Simulation summary

- trigonal NaLaEuH6 (P3): r²SCAN shifted to the HSE06 gap ordinary-ray index of refraction at a wavelength of 589 nm 2.55, refractive index n_c at 589 nm 2.28
- PaRuPt2 (P4/mmm): DFT (r2SCAN) theoretical band-gap energy 0.00 eV
- tetragonal Li2Sn5 (P4/mbm): DFT (r2SCAN) Sn-5s N(E_F) per eV per Sn atom 0.081, Sn-5p N(E_F) per eV per Sn atom 0.42
- trigonal InAlW2O8 (P-3m1): r²SCAN+U distance between the nearest tungsten and oxygen atoms 1.74 Å, distance between the nearest aluminum and oxygen atoms 1.89 Å, distance between the nearest indium and oxygen atoms 2.94 Å
- KReF6 (R-3m): DFT (r2SCAN) Re spin moment magnitude (with SOC) 0.88 μ_B, net spin magnetisation including spin-orbit coupling 1.94 μB per formula unit
- tetragonal Sc4PtZn3 (P4/mmm): DFT (r2SCAN) Sc-3d N(E_F) per eV per Sc atom 0.96, Pt-5d N(E_F) per eV per Pt atom 0.19, Zn-3d N(E_F) per eV per Zn atom 0.019
- tetragonal V4CoIr5 (P4/mmm): DFT (r2SCAN) imaginary dielectric function ε_2 (interband only) at 0.5 eV 80, imaginary dielectric function ε_2 (interband only) at 0.75 eV 47, imaginary dielectric function ε_2 (interband only) at 1 eV 31, imaginary dielectric function ε_2 (interband only) at 1.25 eV 31, imaginary dielectric function ε_2 (interband only) at 1.5 eV 31, imaginary dielectric function ε_2 (interband only) at 2 eV 33
- tetragonal Mn2GaGe (I4mm): DFT (r2SCAN) distance between the nearest gallium and germanium atoms 2.50 Å, distance between the nearest manganese and gallium atoms 2.63 Å, distance between the nearest manganese and germanium atoms 2.63 Å
- monoclinic CuMgP2O7 (P2_1/c): r²SCAN+U E_f -2.40 eV/atom
- Hf2ZrS6 (C2/m): r²SCAN+rVV10 n(Hf 5d) per atom summed over filled states 2.6, n(Zr 4d) per atom summed over filled states 2.6, n(S 3p) per atom summed over filled states 4.6, centre of gravity of the occupied S 3p states with respect to the top of the valence band -2.37 eV
- tetragonal BaGa3Ge (I4mm): DFT (r2SCAN) bulk modulus 54 GPa
- monoclinic Bi2Cu(SeO3)4 (P2_1/c): DFT (r2SCAN) net magnetization 0.05 Bohr magnetons per atom
- monoclinic K5InMo4O16 (C2/c): hybrid DFT (HSE06) theoretical E_g^dir 5.05 eV, theoretical E_g (with SOC) 5.05 eV
- BaRh2(P2O7)2 (P-1): DFT (r2SCAN) electron effective mass at 6° from the b axis 1.1 m₀, conduction-band effective mass at 6° from the normal to the (001) plane 7.7 m₀, electron eff. mass (13° off the (100) normal) 46 m₀
- monoclinic BaF4 (P2_1/m): DFT (r2SCAN) hole effective mass m_h* at 19° to the [101] axis 0.39 m₀, effective mass of holes in the [10−1] direction 19 m₀, m_h* along b 20 m₀
- monoclinic La6CoAg2 (P2_1/c): DFT (r2SCAN) n(Ag 4d) per atom summed over filled states 9.7, Ag 4d-band center vs. E_F (occupied states) -5.17 eV
- trigonal BaCaTc2O8 (P-3m1): DFT (r2SCAN) V_zz(Ba) -19.4 ×10²¹ V/m², asymmetry parameter of the electric field gradient at Ba 0.02, modulus of the barium nuclear quadrupole coupling e²Qq/h 111 MHz, max. NQR freq. (Ba) 55.4 MHz, V_zz(Ca) -2.91 ×10²¹ V/m², asymmetry parameter of the electric field gradient at Ca 0.06
- monoclinic CaIn2I2Br2 (C2/m): r²SCAN+rVV10 energy separation ΔE to the next valence band 0.42 eV
- tetragonal Zr2NiRhCu2In2 (P-4m2): DFT (r2SCAN) imaginary dielectric function ε_2 (interband only) at 0.5 eV 20, imaginary dielectric function ε_2 (interband only) at 0.75 eV 28, imaginary dielectric function ε_2 (interband only) at 1 eV 43, imaginary dielectric function ε_2 (interband only) at 1.25 eV 26, imaginary dielectric function ε_2 (interband only) at 1.5 eV 18, imaginary dielectric function ε_2 (interband only) at 2 eV 16
- Ba2CuF6 (I4/mmm): DFT (r2SCAN) m_h (∥ ab) 1.2 m₀
- monoclinic LaY3Ni2 (C2/m): DFT (r2SCAN) magnetization 0.025 T, spin polarization ratio at the Fermi level 10 %
- tetragonal La2SnO2 (I4/mmm): DFT (r2SCAN) (remark: metallic, and in good metals electrons carry most of the heat) Pugh's ratio B/G 1.80, longitudinal sound velocity 4.08 km s⁻¹, shear-wave speed c_s 2.31 km s⁻¹, average sound velocity 2.57 km s⁻¹, Debye temp. 265 K, minimal lattice thermal conductivity (k_min) 0.58 W/(m·K)
- Rb2Ag2ThS4 (C2/m): r²SCAN+rVV10 m_h* along b 0.46 m₀, a-axis hole effective mass 3.1 m₀
- cubic Ra2NiPaO6 (Fm-3m): r²SCAN+U magnetic moment at the Ni site 1.45 μ_B, magnetic moment at the O site -0.08 μ_B